Computed values

r2SCAN meta-GGA gives the (110) surface plane of ScMg<sub>5</sub>Ca<sub>4</sub> (P4/mmm, #123) (5.4 Å thick film) a calculated band gap E<sub>g</sub> of 0.00 eV.
HISS predicts that the (11-20) surface plane of Al<sub>3</sub>Cu<sub>2</sub> (P-3m1, #164) (6.1 Å thick film) has a calculated band gap E<sub>g</sub> of 0.00 eV.
DFT-LDA predicts that the (11-20) surface plane of Hf<sub>2</sub>CSn (R3m, #160) (6.6 Å thick film) has a calculated band gap E<sub>g</sub> of 0.00 eV.
r2SCAN meta-GGA predicts that the (10-10) surface of Zr3PtPd2Al3 (P-62m) (11.9 Å film) has a calculated band gap E<sub>g</sub> of 0.00 eV.